[hybrid DFT (HSE06)] an O vacancy with 2 N in place of 2 O beside it near the interface of amorphous Al2O3 on β-Ga2O3(-201), 1.1 Å into the amorphous Al2O3 from interface 1 (remark: one site in one model; a lower structure may be missing; involves a charge at which two N have bonded as N2 or its anion; the defect moves or rebonds away from this site; includes a wider rearrangement of the stack; not checked against measurements): passivation reaction energy (negative if exothermic) exchanging atoms with N2 molecules and O2 molecules (Fermi level at mid-gap of β-Ga2O3) = 5.55 eV
[HISS] near-interfacial V_O with a neighboring 2 O → 2 N substitution in the a-SiO2/a-InGaZnO4 stack (model 2), in the amorphous InGaZnO4, 2.3 Å away from interface 1 (remark: one site in one model; the defect moves or rebonds away from this site; an unsure charge correction; a lower structure may be missing; involves a charge at which two N have bonded as N2 or its anion; its depth differs with its charge; not checked against measurements): ΔE_pass vs. gas-phase N2 and O2 molecules, negative if exothermic, E_F at the mid-gap of a-InGaZnO4 = 2.88 eV